Q: What does r2SCAN+D3(BJ) give for He (P63/mmc) (remark: doubtful)?
A: The volume is 14.8 Å³/atom.

Task: estimate the DFT (LDA) result for ZrTiSi (P-62m).
Answer: volume 16.7 Å³/atom

Task: estimate the PET-OMat-S (machine-learned potential) result for Fe8Co3Pt2Ni3 (Amm2) (-0.8% (100) biaxial strain).
Answer: volume 11.9 Å³/atom

Q: What does GAM give for SrNiMnGe2 (I-4m2) (remark: doubtful)?
A: The volume is 19.6 Å³/atom.

Task: estimate the SevenNet-0 (machine-learned potential) result for MgSiAsP (C2) (C2 order).
Answer: volume 22.6 Å³/atom

Task: estimate the SevenNet-l3i5 (machine-learned potential) result for V2Cu5Ni (P-4m2).
Answer: volume 12.3 Å³/atom

Q: What does DFT (PBEsol) give for RuNi3Rh3Al (R3m)?
A: The volume is 12.4 Å³/atom.

Q: What does DFT (PBEsol) give for CdHg2S2Se (R3m) (-0.75% biaxial strain in the (0001) plane)?
A: The volume is 26.2 Å³/atom.

Q: What does N12 give for MgAc2O4 (I4/mmm)?
A: The volume is 14.3 Å³/atom.

Q: What does PET-OMat-S (machine-learned potential) give for Fe6Cu3PdNi2 (P4/mmm) (-0.75% (001) biaxial strain)?
A: The volume is 11.9 Å³/atom.

Q: What does PET-OMat-S (machine-learned potential) give for Cd2Sn3O8 (C2/m)?
A: The volume is 14.3 Å³/atom.

Q: What does PET-MAD-S 1.6 (machine-learned potential) give for IrPd4Zn5 (P4/mmm)?
A: The volume is 13.8 Å³/atom.

Q: What does DFT (r2SCAN) give for InAl4N2As3 (R3m)?
A: The volume is 18.4 Å³/atom.

Q: What does PET-MAD-S 1.6 (machine-learned potential) give for Ca4ZnTe5 (R-3m)?
A: The volume is 30.7 Å³/atom.

Q: What does MACE-MPA-0 (machine-learned potential) give for Sr2ZrBiO6 (P21/c)?
A: The volume is 15.2 Å³/atom.

Task: estimate the optPBE-vdW result for Ta2N (P-31m) (+2.4% uniaxial strain along [1-100]).
Answer: volume 13.7 Å³/atom